First-principles data

According to PBEsol on r2SCAN+rVV10 geometries, perovskite SrZrO3 with 1 La for Sr and 1 K for Sr in 8 formula units (lowest arrangement found, stress-free, space group Pm, pseudocubic axes a ≤ b ≤ c) (remark: not checked against measurements) has a ⟨Z*aa⟩ of K of 1.17 e, a site-averaged b-axis Born effective charge of potassium of 1.24 e, an avg. K Born effective charge (BEC, cc component) of 1.13 e, a ⟨Z*aa⟩ of Zr of 5.92 e, a site-averaged b-axis Born effective charge of zirconium of 5.90 e and an avg. Zr Born effective charge (BEC, cc component) of 5.91 e.